## TaRh3 in P63/mmc, on the lattice of WRh3
optB86b-vdW results
DOS within ~0.2 eV of EF: 0.654 states/eV per atom

## Zr3MoPd2Si3 in Amm2
DFT-HSE06 results
DOS within ~0.2 eV of EF: 0.355 states/eV per atom

## CuNiP in F-43m
DFT-HSE06 results
DOS within ~0.2 eV of EF: 0.415 states/eV per atom
mean Fermi velocity ⟨vF⟩: 8.923 10⁵ m/s

## rock-salt zirconium(III) nitride in Fm-3m, applied [001]–[110] shear of +2.25%
rSCAN results
DOS within ~0.2 eV of EF: 0.321 states/eV per atom
mean Fermi velocity ⟨vF⟩: 10.37 10⁵ m/s
ΔE vs. the undeformed cell: 2.174 meV per atom
tangential stress: 2.628 GPa

## Y2BiO2 in I4/mmm, -2.4% biaxial strain parallel to (100)
WC results
DOS within ~0.2 eV of EF: 0.125 states/eV per atom

## SnHgBe2Te4 in P3m1
DFT-PBEsol results
DOS within ~0.2 eV of EF: 0.312 states/eV per atom

## CaIrRuSn2 in I-4m2
revTPSS results
DOS within ~0.2 eV of EF: 0.551 states/eV per atom

## TaAgPtNi in I-4m2
DFT-HSE06 results
DOS within ~0.2 eV of EF: 0.676 states/eV per atom
mean Fermi velocity ⟨vF⟩: 2.863 10⁵ m/s

## Ta2WTi2C5 in P3m1
rSCAN results
DOS within ~0.2 eV of EF: 0.485 states/eV per atom

## Ti2Nb2Ru in R-3m
DFT-PBEsol results
DOS within ~0.2 eV of EF: 1.208 states/eV per atom

## 1T-zirconium(IV) telluride in P-3m1, ε_[1-100] = +4.5%, uniaxial
HSE06+D3(BJ) results
DOS within ~0.2 eV of EF: 0.185 states/eV per atom
mean Fermi velocity ⟨vF⟩: 4.673 10⁵ m/s
ΔE vs. the undeformed cell: 13.11 meV per atom
longitudinal stress in uniaxial tension (+) or compression (−): 3.319 GPa

## Ca4CoCuAg2N2 in I4/mmm, cell parameters taken from Sr4CoCuAg2N2
BEEF-vdW results
DOS within ~0.2 eV of EF: 0.495 states/eV per atom
degree of spin polarisation around EF: -25.02 %
largest local magnetic moment (spin contribution): 1.487 Bohr magnetons

## AlGa2Ge in P4/mmm
DFT-HSE06 results
remark: doubtful: the k-mesh, or the interpolation on it, may be too coarse
DOS within ~0.2 eV of EF: 0.392 states/eV per atom
mean Fermi velocity ⟨vF⟩: 11.32 10⁵ m/s

## Ca2Rh3Ni in R-3m, ε_[1-100] = -2%, uniaxial
DFT-r2SCAN results
DOS within ~0.2 eV of EF: 0.820 states/eV per atom
ΔE vs. the undeformed cell: 3.273 meV per atom
longitudinal stress in uniaxial tension (+) or compression (−): -3.111 GPa

## BaMgPd2Zn2 in P-3m1, (11-20) biaxial strain, ε∥ = +1%, ε⊥ = 0
DFT-PBEsol results
DOS within ~0.2 eV of EF: 0.422 states/eV per atom
ΔE vs. the undeformed cell: 1.668 meV per atom
mean in-plane stress (negative in compression): 1.213 GPa

## PdNi2Al in P4/mmm, under 2.5 GPa
LDA (VWN) results
DOS within ~0.2 eV of EF: 1.014 states/eV per atom
mean Fermi velocity ⟨vF⟩: 2.439 10⁵ m/s
degree of spin polarisation around EF: -24.52 %
largest local magnetic moment (spin contribution): 0.234 Bohr magnetons

## Mg4SnSb in P4/mmm
revTPSS results
remark: doubtful
DOS within ~0.2 eV of EF: 0.369 states/eV per atom

## MgRhZn in Amm2, +2% biaxial strain parallel to (100)
rev-vdW-DF2 results
DOS within ~0.2 eV of EF: 0.261 states/eV per atom

## HfV3N4 in I4/mmm
DFT-HSE06 results
DOS within ~0.2 eV of EF: 0.576 states/eV per atom

## D022 TaPd3 in I4/mmm
DFT-PBEsol results
DOS within ~0.2 eV of EF: 0.354 states/eV per atom
mean Fermi velocity ⟨vF⟩: 5.335 10⁵ m/s

## 1T-tantalum(IV) selenide, ε_[1-100] = +2%, uniaxial
rVV10 results
DOS within ~0.2 eV of EF: 0.586 states/eV per atom
mean Fermi velocity ⟨vF⟩: 4.715 10⁵ m/s
ΔE vs. the undeformed cell: 3.293 meV per atom
longitudinal stress in uniaxial tension (+) or compression (−): 2.170 GPa

## PdNiSi in P42/mmc
DFT-r2SCAN results
DOS within ~0.2 eV of EF: 0.415 states/eV per atom
Drude plasma energy ħω_p averaged over directions: 6.362 eV
in-plane Drude plasma frequency: 5.524 eV
bare c-axis plasma frequency ωp,c: 7.772 eV
directionally averaged resistivity–mean free path product: 10.46 10⁻¹⁶ Ω m²
ab-plane ρ × λ: 14.73 10⁻¹⁶ Ω m²

## InNi2Si2 in I4/mmm
DFT-HSE06 results
DOS within ~0.2 eV of EF: 0.339 states/eV per atom

## D022 NbPd3 in I4/mmm
LDA (VWN) results
DOS within ~0.2 eV of EF: 0.482 states/eV per atom
mean Fermi velocity ⟨vF⟩: 4.491 10⁵ m/s

## Rh2Ni4In2BC in I4/mmm
r2SCAN+rVV10 results
DOS within ~0.2 eV of EF: 0.656 states/eV per atom

## ordered SrZn0.5Cd1.5SnSi in C2
DFT (LDA) results
DOS within ~0.2 eV of EF: 0.277 states/eV per atom

## HgBe3Se3Te in P3m1
DFT-r2SCAN results
DOS within ~0.2 eV of EF: 0.333 states/eV per atom

## Ag2B in Pnnm, cell parameters taken from Pt2B
HSE12 results
DOS within ~0.2 eV of EF: 0.408 states/eV per atom

## TiCuAl2 in P4/mmm
DFT-PBEsol results
DOS within ~0.2 eV of EF: 0.460 states/eV per atom
mean Fermi velocity ⟨vF⟩: 4.605 10⁵ m/s
Voigt–Reuss–Hill shear modulus: 81.11 GPa
E_VRH: 200.4 GPa
elastic stiffness coefficient c11: 214.3 GPa
elastic stiffness coefficient c12: 78.59 GPa

## aluminium diboride in P6/mmm, ε_[0001] = -1%, uniaxial
OFR2 results
DOS within ~0.2 eV of EF: 0.121 states/eV per atom
ΔE vs. the undeformed cell: 1.304 meV per atom
longitudinal stress in uniaxial tension (+) or compression (−): -4.628 GPa

## L12 TiPd3, +1% biaxial strain parallel to (001)
rVV10 results
DOS within ~0.2 eV of EF: 0.740 states/eV per atom
mean Fermi velocity ⟨vF⟩: 1.818 10⁵ m/s
ΔE vs. the undeformed cell: 1.884 meV per atom
mean in-plane stress (negative in compression): 2.267 GPa

## Al2RuCu in Fm-3m, cell parameters taken from Ti2RuCu
DFT-r2SCAN results
DOS within ~0.2 eV of EF: 0.418 states/eV per atom
mean Fermi velocity ⟨vF⟩: 6.785 10⁵ m/s
Drude plasma energy ħω_p averaged over directions: 6.185 eV
directionally averaged resistivity–mean free path product: 9.538 10⁻¹⁶ Ω m²